r2SCAN gives nitrogen incorporated in place of oxygen in the amorphous InGaZnO4 network (first coordination shell of the O site before defect formation: Ga 1.86 Å, In 2.17 Å, Zn 2.18 Å, Zn 2.19 Å) (remark: a learned potential made the glass; not checked against measurements, and a related check on crystals missed; a single hole may be bound too weakly; one site in one model) a donor ionization energy (+/0) of 0.31 eV, a (0/−) charge transition level below the CBM of 0.37 eV, a (+/0) charge transition level above the VBM of 1.12 eV and an acceptor ionization energy (0/−) of 1.06 eV.